formula  space group  case  method  remark  result
Hf3Ti2Sb3  No. 193  -  rMS-RPBEl  -  density of electronic states g(E) within roughly 0.4 eV on either side of the Fermi level 0.818 states/eV per atom
W2C  P-31m  Pb substituting for W, 1 in 18  r2SCAN meta-GGA  -  density of electronic states g(E) within roughly 0.4 eV on either side of the Fermi level 0.479 states/eV per atom
CrAu8  No. 139  -  MS-PBEl  -  density of electronic states g(E) within roughly 0.4 eV on either side of the Fermi level 0.359 states/eV per atom; spin polarization around the Fermi energy 7.71 %; maximum local spin moment 3.829 μB
W2B  No. 140  neutral boron vacancy, supercell of 24 atoms  optB88-vdW  -  density of electronic states g(E) within roughly 0.4 eV on either side of the Fermi level 0.538 states/eV per atom
ZrNbSn2S8  Pm  Al substituting for Sn (site 2 of 2), 1 in 8  r2SCAN meta-GGA  -  density of electronic states g(E) within roughly 0.4 eV on either side of the Fermi level 0.192 states/eV per atom
Sr2Pt3Sn  No. 166  -  HSE03  -  density of electronic states g(E) within roughly 0.4 eV on either side of the Fermi level 0.385 states/eV per atom
WTiO4  No. 119  -  HSE06 hybrid DFT  doubtful: a reported test of magnetic order or of stability may not show what is said of it  density of electronic states g(E) within roughly 0.4 eV on either side of the Fermi level 0.241 states/eV per atom
KBa3Nb4O12  No. 123  neutral barium vacancy (site 3 of 3), supercell of 40 atoms  DFT (PBEsol)  -  density of electronic states g(E) within roughly 0.4 eV on either side of the Fermi level 0.183 states/eV per atom
V2Pt2SSe7  No. 6  -  BEEF-vdW  -  density of electronic states g(E) within roughly 0.4 eV on either side of the Fermi level 0.414 states/eV per atom; spin polarization around the Fermi energy 55.27 %; maximum local spin moment 1.141 μB
Au2Zn3  P-3m1  Ni substituting for Au, 1 in 18  r2SCAN meta-GGA  -  density of electronic states g(E) within roughly 0.4 eV on either side of the Fermi level 0.338 states/eV per atom
La8As5P  No. 82  neutral arsenic vacancy (site 2 of 2), supercell of 28 atoms  LAK  -  density of electronic states g(E) within roughly 0.4 eV on either side of the Fermi level 0.870 states/eV per atom
Ba2Hg  No. 139  -  DFT-LDA  -  density of electronic states g(E) within roughly 0.4 eV on either side of the Fermi level 0.976 states/eV per atom